Computed values

r2SCAN+rVV10 run on (110) surface of GaAs with one OH group bound to each outermost gallium atom and one hydrogen atom to each outermost arsenic atom, Al atom (in C2H6Al; bonded to 2 C, and to 2 O of the surface) of the adsorbed product of the step O-H* + AlMe3 → O-AlMe2* + CH4, 0.74 nm⁻² coverage (remark: the surface is metastable, as it has a lower form; the product may have lower forms) finished: aluminum–carbon bond length = 1.98 Å, minimum Al–O bond distance to the substrate = 1.76 Å, d_max(Al–O_surf) = 1.94 Å, height z (z = 0 at the top heavy atom of the adsorbate-free surface) = 1.1 Å